DFT results

1. NiAgIr2 in P4mm: r2SCAN density of states within about 0.2 eV of the Fermi energy 0.951 states/eV per atom, avg. Fermi velocity vF 3.172 10⁵ m/s
2. PdTe2 in P-3m1, #164, under biaxial strain of +1.6% in the (0001) plane: PBEsol density of states within about 0.2 eV of the Fermi energy 0.473 states/eV per atom, avg. Fermi velocity vF 6.868 10⁵ m/s, strain energy 4.746 meV/atom, average in-plane stress (tensile positive) 1.970 GPa
3. InPdY in F-43m, #216: LDA density of states within about 0.2 eV of the Fermi energy 1.452 states/eV per atom, avg. Fermi velocity vF 2.538 10⁵ m/s
4. Co3Ru3TaTi in P4mm, #99, (001) plane strained biaxially by -3%, remaining dimensions unchanged: PBEsol density of states within about 0.2 eV of the Fermi energy 1.049 states/eV per atom, strain energy 47.17 meV/atom, average in-plane stress (tensile positive) -21.01 GPa